DFT results

When Si–O bond cleavage in Si(OH)3-OAs(OH)2 (a cluster model of As-doped oxide) by aqueous HF (3 further explicit waters, etchant at 1 mol/L, associative path) is calculated with PBE0-D3(BJ)/SMD//B3LYP-D4 (remark: this method missed its lab check), the Gibbs free energy of association of the separated reactants into the reactant complex at 25 °C is 11.4 kJ/mol, the relative Gibbs energy of TS1 (Si-F formation, 25 °C, separated reactants taken as zero) is 48.9 kJ/mol, the ΔG of the adduct intermediate with respect to the separate reactants at 25 °C is 33.5 kJ/mol, the ΔG(separated reactants → TS2) for Si–O bond cleavage with transfer of hydrogen at 25 °C is 38.7 kJ/mol and the G_rel of the product complex (25 °C, reference: infinitely separated reactants) is -7.9 kJ/mol.
When the aqueous cleavage of the B-O bond of B(OH)2-OSi(OH)3 (a cluster model of borosilicate glass) by HF with HCl (3 further explicit waters, etchant at 1 mol/L, its parts already together, associative path) is calculated with r2SCAN-D4/SMD//B3LYP-D4 (remark: this method missed its lab check), the Gibbs free energy of association of the separated reactants into the reactant complex at 25 °C is 15.6 kJ/mol, the Gibbs free energy difference ΔG at 25 °C of transition state 1 (B-F formation accompanied by H transfer) with respect to the sum of the isolated reactants is 31.0 kJ/mol, the Gibbs free energy of the first intermediate (adduct) relative to the separated reactants at 25 °C is 20.8 kJ/mol, the second-intermediate free energy referenced to the free reactants (adduct, 25 °C) is 22.7 kJ/mol, the ΔG‡ for B-O bond cleavage via TS3 measured from the separated reactants at 25 °C is 29.0 kJ/mol and the G_rel of the product complex (25 °C, reference: infinitely separated reactants) is 10.0 kJ/mol.
When the aqueous cleavage of the Si-Si bond of Si(SiH3)2(OH)-SiH3 (a cluster model of silicon) by HF (3 further explicit waters, etchant at 1 mol/L, associative path) is calculated with LC-ωPBE-D3(BJ)/SMD//B3LYP-D4 (remark: this method missed its lab check), the Gibbs free energy of association of the separated reactants into the reactant complex at 25 °C is 17.7 kJ/mol, the first transition-state Gibbs energy referenced to infinitely separated reactants (silicon–fluorine bond formation and 2 hydrogen transfers, 25 °C) is 68.0 kJ/mol, the ΔG of the adduct intermediate with respect to the separate reactants at 25 °C is 68.4 kJ/mol, the ΔG(25 °C) for separated reactants → TS2 (2 H transfers accompanying Si–Si cleavage) is 110.1 kJ/mol and the G_rel of the product complex (25 °C, reference: infinitely separated reactants) is -69.8 kJ/mol.
We ran LC-ωPBE-D3(BJ)/SMD//B3LYP-D4 on the aqueous cleavage of the Si-O bond of Si(OSiH3)(OH)2-OSiH3 (a cluster model of SiO2) by H3PO4 with H3O⁺ (3 further explicit waters, etchant at 1 mol/L, its parts already together, associative path) (remark: this method missed its lab check) and found that its Gibbs free energy of association of the separated reactants into the reactant complex at 25 °C is 18.9 kJ/mol, its relative Gibbs energy of TS1 (Si-O formation, 25 °C, separated reactants taken as zero) is 62.8 kJ/mol, its Gibbs free energy of the first intermediate (adduct) relative to the separated reactants at 25 °C is 50.3 kJ/mol, its Gibbs free energy of the second transition state (H transfer) relative to the separated reactants at 25 °C is 57.9 kJ/mol, its second-intermediate free energy referenced to the free reactants (adduct, 25 °C) is 59.3 kJ/mol and its G_rel of the product complex (25 °C, reference: infinitely separated reactants) is 33.1 kJ/mol.